Simulation summary

## reaction TaNCl* → TaN* + Cl* on N-terminated ε-TaN(10-11)
harmonic transition-state theory on r²SCAN+rVV10//rev-vdW-DF2 results
remark: the same calculation in rev-vdW-DF2 missed its lab check on barriers
log10 of the forward rate constant in s⁻¹ at 200 °C: 6.5
log10 of the forward rate constant in s⁻¹ at 300 °C: 7.5
log10 of the forward rate constant in s⁻¹ at 400 °C: 8.2
common logarithm of the rate constant of the back reaction in s⁻¹ per site, at 300 °C and unit coverages: 9.4

## CH3C(O)O(a) → CH2C(O)O(a) + H(a) on the Mo(110) facet
harmonic transition-state theory on optB88-vdW//rev-vdW-DF2 results
remark: the same calculation in rev-vdW-DF2 missed its lab check on barriers
log10 of the forward rate constant in s⁻¹ at 200 °C: 6.2
log10 of the forward rate constant in s⁻¹ at 300 °C: 7.4
log10 of the forward rate constant in s⁻¹ at 400 °C: 8.2
common logarithm of the rate constant of the back reaction in s⁻¹ per site, at 300 °C and unit coverages: 4.8

## AlHI2* → AlI2* + H* step on the Al-terminated γ-TiAl(110) slab
harmonic transition-state theory on r²SCAN+rVV10//rev-vdW-DF2 results
remark: the same calculation in rev-vdW-DF2 missed its lab check on barriers; the slab's lower magnetic state isn't used
log10 of the forward rate constant in s⁻¹ at 200 °C: 11.5
log10 of the forward rate constant in s⁻¹ at 300 °C: 11.8
log10 of the forward rate constant in s⁻¹ at 400 °C: 12.0
common logarithm of the rate constant of the back reaction in s⁻¹ per site, at 300 °C and unit coverages: 7.3
log10 of the reactive sticking coefficient at 300 °C: 0.0

## bond scission of adsorbed Al(CH3)3 that gives Al(CH3)2* and CH3* on the Al-terminated (110) surface of Al3Ti
harmonic transition-state theory on r²SCAN+rVV10//rev-vdW-DF2 results
remark: the same calculation in rev-vdW-DF2 missed its lab check on barriers; no saddle, as the path falls straight to the products; further bonds break past the saddle
log10 of the forward rate constant in s⁻¹ at 200 °C: 12.6
log10 of the forward rate constant in s⁻¹ at 300 °C: 12.7
log10 of the forward rate constant in s⁻¹ at 400 °C: 12.8
common logarithm of the rate constant of the back reaction in s⁻¹ per site, at 300 °C and unit coverages: 11.3
log10 of the reactive sticking coefficient at 300 °C: 0.0

## the reaction OBO* → BO* + O* on Rh(111)
harmonic transition-state theory on rev-vdW-DF2 results
remark: this method missed its lab check on barriers
log10 of the forward rate constant in s⁻¹ at 200 °C: -1.7
log10 of the forward rate constant in s⁻¹ at 300 °C: 0.8
log10 of the forward rate constant in s⁻¹ at 400 °C: 2.5
common logarithm of the rate constant of the back reaction in s⁻¹ per site, at 300 °C and unit coverages: 4.5

## elementary step CH2CHCH* + O* → CH2CHC* + OH* on Ir(111)
harmonic transition-state theory on rev-vdW-DF2 results
remark: this method missed its lab check on barriers
log10 of the forward rate constant in s⁻¹ at 200 °C, per site at unit coverages: 0.6
log10 of the forward rate constant in s⁻¹ at 300 °C, per site at unit coverages: 2.8
log10 of the forward rate constant in s⁻¹ at 400 °C, per site at unit coverages: 4.4
common logarithm of the rate constant of the back reaction in s⁻¹ per site, at 300 °C and unit coverages: 3.2

## reaction Ru(CH2CHCHCH2)(PhEt)* → Ru(CH2CHCHCH)(PhEt)* + H* on Ru(0001) precovered with 7.5 H per nm², 1.59 nm² cell, PhEt: ethylbenzene
harmonic transition-state theory on rev-vdW-DF2 results
remark: this method missed its lab check on clean surfaces' barriers; the barrier may be far too high, as the path may not begin at the reactant's lowest pose; may be too fast, as any rise to the separated fragments isn't counted
log10 of the forward rate constant in s⁻¹ at 200 °C: 5.9
log10 of the forward rate constant in s⁻¹ at 300 °C: 7.1
log10 of the forward rate constant in s⁻¹ at 400 °C: 7.9
log₁₀ of the reaction probability per gas-surface collision at 300 °C, without blocking by the layer: 0.0

## reaction SiO* → O* + Si* on Mo/Si-terminated tetragonal MoSi2(110)
harmonic transition-state theory on r²SCAN+rVV10//rev-vdW-DF2 results
remark: the same calculation in rev-vdW-DF2 missed its lab check on barriers
log10 of the forward rate constant in s⁻¹ at 200 °C: 9.9
log10 of the forward rate constant in s⁻¹ at 300 °C: 10.4
log10 of the forward rate constant in s⁻¹ at 400 °C: 10.7
common logarithm of the rate constant of the back reaction in s⁻¹ per site, at 300 °C and unit coverages: 5.0
log10 of the reactive sticking coefficient at 300 °C: 0.0

## reaction SiH3SiH2SiH2* → SiH2SiH2* + SiH3* on Si/Ti-terminated C54-TiSi2(131) (axes a < b < c)
harmonic transition-state theory on RPBE//rev-vdW-DF2 results
remark: a bond is so stretched that an adsorbate may be little more than its pieces; the path may not begin at the reactant's pose
log10 of the forward rate constant in s⁻¹ at 200 °C: 7.4
log10 of the forward rate constant in s⁻¹ at 300 °C: 8.4
log10 of the forward rate constant in s⁻¹ at 400 °C: 9.1

## CH3N(CH3)CH2CN(CH3)CH3* → CH3N(CH3)CH2C* + N(CH3)2* on Al/Ni-terminated NiAl(110)
harmonic transition-state theory on RPBE//rev-vdW-DF2 results
log10 of the forward rate constant in s⁻¹ at 200 °C: 9.4
log10 of the forward rate constant in s⁻¹ at 300 °C: 10.2
log10 of the forward rate constant in s⁻¹ at 400 °C: 10.7
common logarithm of the rate constant of the back reaction in s⁻¹ per site, at 300 °C and unit coverages: 5.0

## formation of ScI2* and AlI* from ScI3* and Al* on the Al/Sc-terminated Al3Sc (111) facet
harmonic transition-state theory on RPBE//rev-vdW-DF2 results
log10 of the forward rate constant in s⁻¹ at 200 °C, per site at unit coverages: 5.5
log10 of the forward rate constant in s⁻¹ at 300 °C, per site at unit coverages: 6.7
log10 of the forward rate constant in s⁻¹ at 400 °C, per site at unit coverages: 7.5
common logarithm of the rate constant of the back reaction in s⁻¹ per site, at 300 °C and unit coverages: 11.2

## the reaction CH3C* → CH3* + C* on Cu(111)
harmonic transition-state theory on RPBE//rev-vdW-DF2 results
log10 of the forward rate constant in s⁻¹ at 200 °C: -13.5
log10 of the forward rate constant in s⁻¹ at 300 °C: -8.9
log10 of the forward rate constant in s⁻¹ at 400 °C: -5.6
common logarithm of the rate constant of the back reaction in s⁻¹ per site, at 300 °C and unit coverages: 9.3

## scission of CH3CHNHCH3* into CH3CNHCH3* and H* on the (100) face of the δ phase of Ni2Si terminated by Ni (axes b < a < c)
harmonic transition-state theory on optB88-vdW//rev-vdW-DF2 results
remark: the same calculation in rev-vdW-DF2 missed its lab check on barriers
log10 of the forward rate constant in s⁻¹ at 200 °C: 6.0
log10 of the forward rate constant in s⁻¹ at 300 °C: 7.4
log10 of the forward rate constant in s⁻¹ at 400 °C: 8.4
common logarithm of the rate constant of the back reaction in s⁻¹ per site, at 300 °C and unit coverages: 8.1

## transfer of one I atom from SiI3N(C(CH3)(NCH(CH3)2))(CH(CH3)2)* to the Si-terminated CoSi2(111) surface, leaving SiI2N(C(CH3)(NCH(CH3)2))(CH(CH3)2)*
harmonic transition-state theory on optB88-vdW//rev-vdW-DF2 results
remark: the same calculation in rev-vdW-DF2 missed its lab check on barriers; a lower, chelated state may have been missed
log10 of the forward rate constant in s⁻¹ at 200 °C: 9.3
log10 of the forward rate constant in s⁻¹ at 300 °C: 10.0
log10 of the forward rate constant in s⁻¹ at 400 °C: 10.4

## reaction SiH2I2* → SiHI2* + H* on Si-terminated ZrSi2(021) (axes c < a < b)
harmonic transition-state theory on rev-vdW-DF2 results
remark: this method missed its lab check on barriers; no saddle, as the path falls straight to the products; further bonds break past the saddle
log10 of the forward rate constant in s⁻¹ at 200 °C: 11.9
log10 of the forward rate constant in s⁻¹ at 300 °C: 11.9
log10 of the forward rate constant in s⁻¹ at 400 °C: 12.0
common logarithm of the rate constant of the back reaction in s⁻¹ per site, at 300 °C and unit coverages: 1.4
log10 of the reactive sticking coefficient at 300 °C: 0.0

## SiClF3(a) → SiF3(a) + Cl(a) on the Si-terminated (110) face of Mo3Si
harmonic transition-state theory on RPBE//rev-vdW-DF2 results
remark: the reactant is unbound in this method, so this means little
log10 of the forward rate constant in s⁻¹ at 200 °C: 4.3
log10 of the forward rate constant in s⁻¹ at 300 °C: 5.6
log10 of the forward rate constant in s⁻¹ at 400 °C: 6.5

## surface reaction SiH2F2* → SiH2F* + F* on the Si-terminated MnP-type RhSi(011) surface (axes b < a < c)
harmonic transition-state theory on rev-vdW-DF2 results
remark: this method missed its lab check on barriers; further bonds break past the saddle
log10 of the forward rate constant in s⁻¹ at 200 °C: 8.8
log10 of the forward rate constant in s⁻¹ at 300 °C: 9.5
log10 of the forward rate constant in s⁻¹ at 400 °C: 9.9
common logarithm of the rate constant of the back reaction in s⁻¹ per site, at 300 °C and unit coverages: 1.9
log10 of the reactive sticking coefficient at 300 °C: -2.1

## the reaction Co(CH3CH(CH2)CH3)Cl* → CoCl* + CH3CH(CH2)CH3* on Al/Co-terminated CoAl(110)
harmonic transition-state theory on RPBE//rev-vdW-DF2 results
remark: the program warned about an electronic state
log10 of the forward rate constant in s⁻¹ at 200 °C: 13.0
log10 of the forward rate constant in s⁻¹ at 300 °C: 13.1
log10 of the forward rate constant in s⁻¹ at 400 °C: 13.1
common logarithm of the rate constant of the back reaction in s⁻¹ per site, at 300 °C and unit coverages: 5.1

## conversion of cyclo[CH(SiCl)CHCHCHCH](ads) to Cp(ads) and SiCl(ads) on TiSi(210) terminated by silicon (cell setting b < c < a)
harmonic transition-state theory on r²SCAN+rVV10//rev-vdW-DF2 results
remark: the same calculation in rev-vdW-DF2 missed its lab check on barriers; the saddle has no imaginary mode on a rigid slab
log10 of the forward rate constant in s⁻¹ at 200 °C: 6.7
log10 of the forward rate constant in s⁻¹ at 300 °C: 7.6
log10 of the forward rate constant in s⁻¹ at 400 °C: 8.2
common logarithm of the rate constant of the back reaction in s⁻¹ per site, at 300 °C and unit coverages: 7.2

## the reaction AlH2(Cp)* → AlH(Cp)* + H* on Al-terminated Al3Ta(110)
harmonic transition-state theory on rev-vdW-DF2 results
remark: this method missed its lab check on barriers
log10 of the forward rate constant in s⁻¹ at 200 °C: 5.9
log10 of the forward rate constant in s⁻¹ at 300 °C: 7.3
log10 of the forward rate constant in s⁻¹ at 400 °C: 8.4
log10 of the reactive sticking coefficient at 300 °C: 0.0

## MoO(NH)Cl2_ads → MoOCl2_ads + NH_ads on Mo2N(001) (β phase, Mo/N surface termination)
harmonic transition-state theory on r²SCAN+rVV10//rev-vdW-DF2 results
remark: the same calculation in rev-vdW-DF2 missed its lab check on barriers
log10 of the forward rate constant in s⁻¹ at 200 °C: -2.7
log10 of the forward rate constant in s⁻¹ at 300 °C: 0.0
log10 of the forward rate constant in s⁻¹ at 400 °C: 1.9
common logarithm of the rate constant of the back reaction in s⁻¹ per site, at 300 °C and unit coverages: 4.2

## Rh(CH2CHCH2)3(a) → Rh(CH2CHCH2)2(CH2CHCH)(a) + H(a) on RhAl(110)-Al/Rh
harmonic transition-state theory on RPBE//rev-vdW-DF2 results
remark: the barrier may be too low, as DFT didn't follow the whole path; the reactant is unbound in this method, so this means little
log10 of the forward rate constant in s⁻¹ at 200 °C: 6.4
log10 of the forward rate constant in s⁻¹ at 300 °C: 7.6
log10 of the forward rate constant in s⁻¹ at 400 °C: 8.4

## reaction between adsorbed Al(N(CH3)2)2 and adsorbed RuCl4 yielding Al(N(CH3)2)2Cl and RuCl3 adsorbates on aluminum-terminated RuAl(100)
harmonic transition-state theory on RPBE//rev-vdW-DF2 results
remark: close to its periodic image, so may depend on the cell's size
log10 of the forward rate constant in s⁻¹ at 200 °C, per site at unit coverages: 8.3
log10 of the forward rate constant in s⁻¹ at 300 °C, per site at unit coverages: 9.0
log10 of the forward rate constant in s⁻¹ at 400 °C, per site at unit coverages: 9.5

## Si-terminated NiSi2(111): SiCl3OC(CH3)(CHC(CH3)(O))* -> SiCl2OC(CH3)(CHC(CH3)(O))* + Cl*
harmonic transition-state theory on rev-vdW-DF2 results
remark: this method missed its lab check on barriers; a lower, chelated state may have been missed
log10 of the forward rate constant in s⁻¹ at 200 °C: 3.1
log10 of the forward rate constant in s⁻¹ at 300 °C: 4.8
log10 of the forward rate constant in s⁻¹ at 400 °C: 5.9